Simulation summary

crystal  symmetry  system  method  computed minimum direct energy gap [eV]
Al4PAs2Sb  R3m, no. 160  uniaxial strain ∥ [0001]: -0.5%  B3LYP  1.982